Computed values

crystal  symmetry  system  theory  remark  result
wz-AlN with a cation-site Y concentration of 33.3%  -  (0001) film at +3% biaxial strain, one quasi-random Al32Y16N48 cell, uniform polarization reversal through the layered hexagonal structure  r²SCAN  not checked against measurements  switching barrier Eb 197.5 meV per formula unit; E_reversed − E_initial (dopants fixed in place) 0.7 meV per formula unit
AlP  F4̄3m  decohesion between adjacent (100) planes, cut between atomic planes 1.37 Å apart, with Al outermost on one side and P on the other  HSE06 on r²SCAN geometries  not checked against measurements; may depend on the slab's thickness  Griffith work of fracture after relaxation in a 1×1 in-plane cell (both fracture surfaces together) 5.33 J m-2
MgO  -  aluminum–scandium defect pair (Al_Mg–Sc_Mg), charge +1, spin 1/2, about C2v symmetry, nucleus: Sc with 6 O at 2.13 to 2.20 Å, part of the defect and with the most spin  r²SCAN on HSE06 geometries  transition-metal guests' couplings missed their lab check; the orbital term is left out, and may be large  Fermi contact hyperfine coupling of ⁴⁵Sc 6.80 MHz; axial anisotropic part b of the scandium-45 hyperfine tensor (A∥ = a + 2b) -29.4 MHz
Co thermal ALD on Co(0001) with Co(CO)₃(NO) as the precursor and (CH₃)₃CNH₂ as the co-reactant  -  doses: 10 Pa for 2 s then 100 Pa for 10 s, with 5 s purges  a mean-field microkinetic model on rev-vdW-DF2 (worse than guessing on published processes)  this model missed its lab check; may miss an oxide, with no Hubbard U; the model has no sink for the precursor's carbon, so any that stays limits growth; unlimited, CVD-like growth from an endless supply of gas, with solid CoN (which is unstable to its elements at 300 °C, and so stands for an impure film) favoured  net growth per cycle of cobalt at a deposition temperature of 300 °C 34 atoms/nm²; net growth per cycle of cobalt at a deposition temperature of 400 °C 1900 atoms/nm²
amorphous In-Zn oxide (In:Zn = 1:5)  -  O atom (bonded to 4 Zn; 3.08 Å from the defect) at an O vacancy (charge 0; the missing O was bonded to 1 In and 3 Zn; nearest metals Zn at 1.7 Å, In at 1.8 Å, Zn at 2.1 Å, Zn at 2.2 Å and Zn at 3.2 Å)  LAK on r²SCAN geometries  such values missed their lab check; a learned potential made the glass; includes a lasting rearrangement of the glass  ¹⁷O QCC (C_Q) -2.24 MHz
clean rutile GeO₂(110) surface  -  etch step CH3F(g) → CH3 (on 1 O) + F (on 1 Ge) (CH3F breaking its C-F bond), 1.07 nm² cell  r²SCAN+rVV10  sensitive to the slab's thickness  highest occupied orbital energy of the initial slab on the absolute vacuum scale -8.28 eV; vacuum-aligned LUMO level of the starting slab -6.02 eV; change in the slab's outward dipole per simulation cell on going from the unreacted surface to the saddle point 0.79 e Å
O vacancy close to the interface between Al₂O₃ and the cation-terminated (001) surface of In₀.₅Ga₀.₅As  -  0.0 Å into the amorphous Al2O3 from interface 2, the lower cation-terminated (001) face of In0.5Ga0.5As against Al2O3, total charge +1, reaction: H in the O vacancy → the vacancy + H on a nearby anion  r²SCAN  one path at one site in one model; the products have a lower arrangement; not checked against measurements  reverse energy barrier 0.65 eV; EFS − EIS 1.27 eV
amorphous Ga-Zn-O with Ga:Zn = 1:1  -  O atom (neighbours Ga at 1.85 Å (which has 5 O), Ga at 1.97 Å (5 O), Zn at 2.00 Å (5 O)), defect-free, quenched sample 5  LAK ΔSCF on r²SCAN geometries  not checked against measurements; a learned potential made the glass  O 1s BE shift vs. mean O BE of the defect-free film -0.75 eV
(1̄11) facet of HfF₄  -  reaction Hf(C2H5)* + F* + Zn(C2H5)2(g) → Hf(C2H5)2* + ZnF(C2H5)(g) at a top Hf atom (originally bonded to 6 F), 1.78 nm² cell  rev-vdW-DF2//r²SCAN+rVV10  not checked against measurements  ΔE of ligand uptake 1.13 eV
AlN  -  beryllium–vacancy defect pair (Be_Al–v_N), charge -1, spin 1/2, about Cs symmetry, nucleus: Al with 4 N at 1.86 to 1.91 Å, 5.86 Å from the atom with the most spin, mean of 2 alike  HSE  the sign means little, as η is near 1  e²qQ/h of ²⁷Al 2.82 MHz; quadrupolar asymmetry parameter ηQ 0.95
4H-SiC(0001) slab with one OH adsorbed on every first-layer Si atom  -  band of the torsion of OH bonded to Si (mixed with the bend of OH bonded to Hf and Si; one mode per cell) at the reacting site after the step O-H* + HfCl4 → O-HfCl3* + HCl, 1.0 nm² cell  rev-vdW-DF2  an idealized termination; the product may have lower forms  wave number (harmonic) 645 cm-1
ZnTe  -  bismuth replacing zinc  HSE  -  most positive thermodynamically stable charge state 1 e; minimum stable charge q_min -1 e